Simulation summary

Zr2TiS6, neutral zirconium vacancy defect in a sheet, 27-atom cell, μi = μi(pure element) / r²SCAN / E_form: 7.2 eV